First-principles data

[a collision-limit estimate on PBE0-D3(BJ)] gas-phase reaction SnH3(SiH3) → SnH3 + SiH3 (remark: not checked against measurements): log₁₀ of the upper-bound high-pressure-limit rate coefficient in s⁻¹ at 200 °C = -12.3, log₁₀ of the upper-bound high-pressure-limit rate coefficient in s⁻¹ at 300 °C = -7.1, log₁₀ of the upper-bound high-pressure-limit rate coefficient in s⁻¹ at 400 °C = -3.4
[a collision-limit estimate on ωB97M(2)//PBE0-D3(BJ)] gas-phase reaction [Bi(OSiMe3)3]2 → 2 Bi(OSiMe3)3 (remark: not checked against measurements; at the collision or kT/h limit): log₁₀ of the upper-bound high-pressure-limit rate coefficient in s⁻¹ at 300 °C = 13.1
[a collision-limit estimate on CCSD(T)//PBE0-D3(BJ)] gas-phase reaction SiCl3Br → SiCl3 + Br (remark: not checked against measurements): log₁₀ of the upper-bound high-pressure-limit rate coefficient in s⁻¹ at 200 °C = -25.1, log₁₀ of the upper-bound high-pressure-limit rate coefficient in s⁻¹ at 300 °C = -17.7, log₁₀ of the upper-bound high-pressure-limit rate coefficient in s⁻¹ at 400 °C = -12.6
[a collision-limit estimate on PBE0-D3(BJ)] the gas-phase reaction WCl5I → WCl5 + I (remark: not checked against measurements; spin-orbit coupling is treated only roughly): log₁₀ of the upper-bound high-pressure-limit rate coefficient in s⁻¹ at 200 °C = 8.6, log₁₀ of the upper-bound high-pressure-limit rate coefficient in s⁻¹ at 300 °C = 10.0, log₁₀ of the upper-bound high-pressure-limit rate coefficient in s⁻¹ at 400 °C = 11.0
[a collision-limit estimate on PBE0-D3(BJ)] the gas-phase reaction Zn(OAc)2 → Zn(OAc) + OAc (remark: not checked against measurements): log₁₀ of the upper-bound high-pressure-limit rate coefficient in s⁻¹ at 200 °C = -25.5, log₁₀ of the upper-bound high-pressure-limit rate coefficient in s⁻¹ at 300 °C = -17.5, log₁₀ of the upper-bound high-pressure-limit rate coefficient in s⁻¹ at 400 °C = -12.0
[a collision-limit estimate on ωB97M(2)//PBE0-D3(BJ)] gas-phase reaction Ge(vinyl)Cl3 → GeCl3 + vinyl (remark: not checked against measurements): log₁₀ of the upper-bound high-pressure-limit rate coefficient in s⁻¹ at 200 °C = -21.0, log₁₀ of the upper-bound high-pressure-limit rate coefficient in s⁻¹ at 300 °C = -14.0, log₁₀ of the upper-bound high-pressure-limit rate coefficient in s⁻¹ at 400 °C = -9.1
[a collision-limit estimate on PBE0-D3(BJ)] gas-phase reaction B2H6 → 2 BH3 (remark: not checked against measurements): log₁₀ of the upper-bound high-pressure-limit rate coefficient in s⁻¹ at 200 °C = -3.7, log₁₀ of the upper-bound high-pressure-limit rate coefficient in s⁻¹ at 300 °C = 0.0, log₁₀ of the upper-bound high-pressure-limit rate coefficient in s⁻¹ at 400 °C = 2.6
[a collision-limit estimate on ωB97M(2)//PBE0-D3(BJ)] gas-phase reaction Ca(OtBu)2 → Ca(OtBu) + OtBu (remark: not checked against measurements): log₁₀ of the upper-bound high-pressure-limit rate coefficient in s⁻¹ at 200 °C = -26.0, log₁₀ of the upper-bound high-pressure-limit rate coefficient in s⁻¹ at 300 °C = -18.2, log₁₀ of the upper-bound high-pressure-limit rate coefficient in s⁻¹ at 400 °C = -12.8
[a collision-limit estimate on r2SCAN-D4//PBE0-D3(BJ)] gas-phase reaction WF5(SMe) → WF5 + SMe (remark: not checked against measurements): log₁₀ of the upper-bound high-pressure-limit rate coefficient in s⁻¹ at 200 °C = -9.0, log₁₀ of the upper-bound high-pressure-limit rate coefficient in s⁻¹ at 300 °C = -4.1, log₁₀ of the upper-bound high-pressure-limit rate coefficient in s⁻¹ at 400 °C = -0.6
[a collision-limit estimate on ωB97M-V//PBE0-D3(BJ)] the gas-phase reaction Zn(Me-amd)2 → Zn(Me-amd) + Me-amd, Me-amd: N,N'-dimethylacetamidinato (remark: not checked against measurements; unsure, as CCSD(T) disagrees): log₁₀ of the upper-bound high-pressure-limit rate coefficient in s⁻¹ at 200 °C = -19.5, log₁₀ of the upper-bound high-pressure-limit rate coefficient in s⁻¹ at 300 °C = -12.5, log₁₀ of the upper-bound high-pressure-limit rate coefficient in s⁻¹ at 400 °C = -7.7
[a collision-limit estimate on ωB97M-V//PBE0-D3(BJ)] the gas-phase reaction Sr(NH2)2 → Sr(NH2) + NH2 (remark: not checked against measurements): log₁₀ of the upper-bound high-pressure-limit rate coefficient in s⁻¹ at 200 °C = -17.5, log₁₀ of the upper-bound high-pressure-limit rate coefficient in s⁻¹ at 300 °C = -11.6, log₁₀ of the upper-bound high-pressure-limit rate coefficient in s⁻¹ at 400 °C = -7.4
[a collision-limit estimate on PBE0-D3(BJ)] gas-phase reaction Sc(dmp)3 → Sc(dmp)2 + dmp, dmp: 3-dimethylaminopropyl (remark: not checked against measurements; the functionals disagree widely): log₁₀ of the upper-bound high-pressure-limit rate coefficient in s⁻¹ at 200 °C = -10.7, log₁₀ of the upper-bound high-pressure-limit rate coefficient in s⁻¹ at 300 °C = -4.9, log₁₀ of the upper-bound high-pressure-limit rate coefficient in s⁻¹ at 400 °C = -0.9
[a collision-limit estimate on ωB97M-V//PBE0-D3(BJ)] gas-phase reaction Ta(nPr)Cl4 → TaCl4 + nPr (remark: not checked against measurements): log₁₀ of the upper-bound high-pressure-limit rate coefficient in s⁻¹ at 200 °C = -2.9, log₁₀ of the upper-bound high-pressure-limit rate coefficient in s⁻¹ at 300 °C = 1.1, log₁₀ of the upper-bound high-pressure-limit rate coefficient in s⁻¹ at 400 °C = 3.9
[a collision-limit estimate on r2SCAN-D4//PBE0-D3(BJ)] gas-phase reaction MoF4(OH) → MoF4 + OH (remark: not checked against measurements): log₁₀ of the upper-bound high-pressure-limit rate coefficient in s⁻¹ at 200 °C = -20.9, log₁₀ of the upper-bound high-pressure-limit rate coefficient in s⁻¹ at 300 °C = -14.2, log₁₀ of the upper-bound high-pressure-limit rate coefficient in s⁻¹ at 400 °C = -9.4
[a collision-limit estimate on r2SCAN-D4//PBE0-D3(BJ)] gas-phase reaction SiMe3(NEtMe) → SiMe2(NEtMe) + Me (remark: not checked against measurements): log₁₀ of the upper-bound high-pressure-limit rate coefficient in s⁻¹ at 200 °C = -19.5, log₁₀ of the upper-bound high-pressure-limit rate coefficient in s⁻¹ at 300 °C = -12.9, log₁₀ of the upper-bound high-pressure-limit rate coefficient in s⁻¹ at 400 °C = -8.2
[a collision-limit estimate on r2SCAN-D4//PBE0-D3(BJ)] gas-phase reaction SiCl3(Me-amd) → SiCl2(Me-amd) + Cl, Me-amd: N,N'-dimethylacetamidinato (remark: not checked against measurements): log₁₀ of the upper-bound high-pressure-limit rate coefficient in s⁻¹ at 200 °C = -30.2, log₁₀ of the upper-bound high-pressure-limit rate coefficient in s⁻¹ at 300 °C = -21.8, log₁₀ of the upper-bound high-pressure-limit rate coefficient in s⁻¹ at 400 °C = -16.0
[a collision-limit estimate on ωB97M(2)//PBE0-D3(BJ)] gas-phase reaction Bi(hmds)3 → Bi(hmds)2 + hmds, hmds: bis(trimethylsilyl)amido (remark: not checked against measurements): log₁₀ of the upper-bound high-pressure-limit rate coefficient in s⁻¹ at 200 °C = -1.9, log₁₀ of the upper-bound high-pressure-limit rate coefficient in s⁻¹ at 300 °C = 2.7, log₁₀ of the upper-bound high-pressure-limit rate coefficient in s⁻¹ at 400 °C = 5.8
[a collision-limit estimate on PBE0-D3(BJ)] gas-phase reaction AgCl(vtms) → AgCl + SiMe3(vinyl), vtms: vinyltrimethylsilane (remark: not checked against measurements): log₁₀ of the upper-bound high-pressure-limit rate coefficient in s⁻¹ at 200 °C = 3.6, log₁₀ of the upper-bound high-pressure-limit rate coefficient in s⁻¹ at 300 °C = 6.1, log₁₀ of the upper-bound high-pressure-limit rate coefficient in s⁻¹ at 400 °C = 7.9
[a collision-limit estimate on CCSD(T)//PBE0-D3(BJ)] gas-phase reaction V(SMe)4 → V(SMe)3 + SMe (remark: not checked against measurements): log₁₀ of the upper-bound high-pressure-limit rate coefficient in s⁻¹ at 200 °C = -9.8, log₁₀ of the upper-bound high-pressure-limit rate coefficient in s⁻¹ at 300 °C = -4.7, log₁₀ of the upper-bound high-pressure-limit rate coefficient in s⁻¹ at 400 °C = -1.1
[a collision-limit estimate on PBE0-D3(BJ)] gas-phase reaction TeMe(tBu) → TeMe + tBu (remark: not checked against measurements; spin-orbit coupling is treated only roughly): log₁₀ of the upper-bound high-pressure-limit rate coefficient in s⁻¹ at 200 °C = -1.1, log₁₀ of the upper-bound high-pressure-limit rate coefficient in s⁻¹ at 300 °C = 2.4, log₁₀ of the upper-bound high-pressure-limit rate coefficient in s⁻¹ at 400 °C = 4.9
[a collision-limit estimate on ωB97M-V//PBE0-D3(BJ)] gas-phase reaction AlH2Et → AlHEt + H (remark: not checked against measurements): log₁₀ of the upper-bound high-pressure-limit rate coefficient in s⁻¹ at 200 °C = -23.2, log₁₀ of the upper-bound high-pressure-limit rate coefficient in s⁻¹ at 300 °C = -16.2, log₁₀ of the upper-bound high-pressure-limit rate coefficient in s⁻¹ at 400 °C = -11.3
[a collision-limit estimate on r2SCAN-D4//PBE0-D3(BJ)] gas-phase reaction Ru(C5Me5)2 → Ru(C5Me5) + C5Me5 (remark: not checked against measurements): log₁₀ of the upper-bound high-pressure-limit rate coefficient in s⁻¹ at 200 °C = -37.9, log₁₀ of the upper-bound high-pressure-limit rate coefficient in s⁻¹ at 300 °C = -27.1, log₁₀ of the upper-bound high-pressure-limit rate coefficient in s⁻¹ at 400 °C = -19.6
[a collision-limit estimate on ωB97M(2)//PBE0-D3(BJ)] gas-phase reaction GeMe3(NEt2) → GeMe3 + NEt2 (remark: not checked against measurements): log₁₀ of the upper-bound high-pressure-limit rate coefficient in s⁻¹ at 200 °C = -15.6, log₁₀ of the upper-bound high-pressure-limit rate coefficient in s⁻¹ at 300 °C = -9.4, log₁₀ of the upper-bound high-pressure-limit rate coefficient in s⁻¹ at 400 °C = -5.1
[a collision-limit estimate on r2SCAN-D4//PBE0-D3(BJ)] gas-phase reaction AlMeCl2(CO) → AlMeCl2 + CO (remark: not checked against measurements): log₁₀ of the upper-bound high-pressure-limit rate coefficient in s⁻¹ at 200 °C = 11.9, log₁₀ of the upper-bound high-pressure-limit rate coefficient in s⁻¹ at 300 °C = 12.8